Calculated properties

crystal; symmetry; method; ⟨q_Bader⟩(Mg) [e]; ⟨q_Bader⟩(Rh) [e]; ⟨q_Bader⟩(Zn) [e]
Mg1 Rh2 Zn1; Fm-3m, #225; r2SCAN meta-GGA; 1.59; -0.96; 0.33